DFT results

Crystal; System; Functional; Result
gaseous SiH3(tBu); name: (tert-butyl)silane; ωB97M-V//ωB97X-D3(BJ); "C 2p contribution to the orbital from which the electron is removed in vertical ionisation 52 %; H 1s contribution to the orbital from which the electron is removed in vertical ionisation 25 %; Si 3p contribution to the orbital from which the electron is removed in vertical ionisation 20 %; RMS radius of the orbital vacated by vertical ionization 1.9 Å"
gaseous benzotriazole; -; ωB97M-V//ωB97X-D3(BJ); "C 2p contribution to the orbital from which the electron is removed in vertical ionisation 75 %; N 2p contribution to the orbital from which the electron is removed in vertical ionisation 24 %; RMS radius of the orbital vacated by vertical ionization 2.0 Å"